Simulation summary

Crystal; Space group; Theory; Result
Fe₂PSiZr; I4mm; r²SCAN; "interband ε2 (3 eV) 14; interband ε2 (5 eV) 9.2"
Na₂P₂Si; Ibam; r²SCAN; "electron mass (along a) 0.57 m_e; electron mass (along b) 0.74 m_e; electron mass (along c) 0.74 m_e"